Calculated properties

Compound & Symmetry & System & Functional & Remark & Result \\
\hline
Sr2AuGe3 & Fmmm & neutral Au monovacancy, 24 atoms per supercell & r²SCAN & - & electronic DOS in a window of about ±0.4 eV centered on the Fermi energy 0.267 states/eV per atom \\
Sr2CoAuN & P4/mmm & Au-site Ag, substitution level 1/6 & BEEF-vdW & doubtful: it includes the strain energy of another functional's geometry & ΔE_sub 0.98 eV \\
Au3In4Bi3 & P3m1 & - & PET-MAD-S 1.6 (machine-learned potential) & - & bulk elastic modulus 54 GPa \\
double perovskite Sr2LuBiO6 & - & - & r2SCAN+D4 & - & average volume per atom 14.4 Å3/atom \\